Q: What does optB88-vdW//rev-vdW-DF2 give for the reaction MoCp(CO)2(NO)* + O* → MoCp(CO)(NO)* + CO2* on Mo(110) precovered with 4.6 O per nm² (1.75 nm² cell) (remark: the same calculation in rev-vdW-DF2 missed its lab check on clean surfaces' barriers; the barrier may be too high, as the path starts above the reactants' lowest state; the clean surface's cell may differ in width; the clean surface's value is doubtful)?
A: The energy of the transition state less that on the clean surface, both relative to the gas is 1.17 eV.